First-principles data

Zr4V3CrGe4 (C2/m) by HSE06 hybrid DFT -> calculated band gap 0.00 eV
trigonal zirconium platinum sulfide Zr2PtS6 (P-3m1), uniaxial [1-100] strain of +3% by r2SCAN+D3(BJ) -> calculated band gap 0.76 eV
PdAgC2 (P63/mmc), on the lattice of PdAgO2 by MS1 -> calculated band gap 0.00 eV
monoclinic Al4BAs3Sb2 (Cm) by TASK -> calculated band gap 1.33 eV
L21 Co2FeAl, uniaxial [111] strain of -1.5% by HSE06 hybrid DFT -> calculated band gap 0.00 eV
orthorhombic magnesium beryllium carbide MgBeC4 (Cmmm) by HSE12 -> calculated band gap 3.65 eV
tetragonal molybdenum cobalt boride MoCo2B2 (I4/mmm) by HSE06 hybrid DFT -> calculated band gap 0.00 eV
Hf4AuGeC2 (P-6m2) by HSE06 hybrid DFT -> calculated band gap 0.00 eV
monoclinic intermetallic Pd4InGaAl4 (C2/m), uniaxial [001] strain of -2% by HSE06 hybrid DFT -> calculated band gap 0.00 eV
monoclinic Cd2HgSeTe2 (Cm) by HSE06 hybrid DFT -> calculated band gap 0.87 eV
InAl3Sb4 (P-43m), at 2 GPa by WC -> calculated band gap 0.88 eV
tetragonal Li2ZnGeSe4 (I-42m) by evGW@r2SCAN -> calculated band gap 3.19 eV [experimental value: Li2ZnGeSe4 (monoclinic, Pc): band gap 1.86 eV]
rock-salt SnSe (Fm-3m) by optPBE-vdW -> calculated band gap 0.00 eV [experimental value: SnSe (Pnma): band gap 0.9 eV (indirect)]
orthorhombic GaAl2BSb4 (Amm2) by WC -> calculated band gap 0.00 eV
Pt5Si (P-1) by HSE06 hybrid DFT -> calculated band gap 0.00 eV
tetragonal calcium zinc oxide Ca4ZnO5 (I4) by HSE06 hybrid DFT -> calculated band gap 4.86 eV